Compound & System & Theory & Remark & e²qQ/h (⁹¹Zr) [MHz] & N↑ − N↓ in the atom's Voronoi cell [electrons] \\
\hline
baddeleyite (ZrO$_2$) & Bi-on-Zr substitution, charge 0, spin 1/2, about C1 symmetry, nucleus: Zr with 7 O at 2.05 to 2.28 Å, 3.95 Å from the atom with the most spin & PBEsol on HSE06 geometries & this charge is never the stable one & -23.1 & 0.008 \\